DFT results

Pt-Ni-Ag compound Pt2NiAg [R-3m], (11-20) facet, 6.8 Å film / r²SCAN / DOS within ~0.2 eV of E_F 0.692 states/eV per atom / spin polarisation near the Fermi level -26.50 % / largest atomic spin magnetic moment 1.142 μB
CaYRh4Sn2 [P-6m2], (11-20) surface, 6.7 Å film / HSE12 (remark: doubtful: it includes the strain energy of another functional's geometry) / E_surf 1.35 J m-2